DFT results

According to DFT-LDA, In2As2STe5 [R3m] has an arithmetic mean of the Voigt and Reuss shear moduli of 14.04 GPa, a Young's modulus (Voigt–Reuss–Hill average) of 37.92 GPa, a C11 of 86.96 GPa, a C12 of 36.23 GPa, a C13 of 31.55 GPa and a C33 of 40.44 GPa. At the GGA-PBEsol level, RbBaSrO6Br [R3m] (remark: doubtful) shows a harmonic mean of the directional hole effective masses of 2.533 mₑ. According to PBEsol+DMFT, CoCu2In2 intermetallic [P3m1] (lattice fixed to that of CoAu2In2) has a largest paramagnetic-state d-shell local moment at long times of 0.855 Bohr magnetons, a maximum instantaneous local moment of a d shell of 1.567 Bohr magnetons and a quasiparticle mass enhancement factor m*/mb of 2.020. At the GGA-PBEsol level, CaZn intermetallic [Pm-3m] shows a D(E) averaged from about 0.2 eV below to about 0.2 eV above EF of 0.662 states/eV per atom, a mean Fermi speed of 6.184 10⁵ m/s, a Drude plasma energy ħω_p averaged over directions of 5.934 eV and an orientationally averaged ρλ figure of merit of 10.36 10⁻¹⁶ Ω m².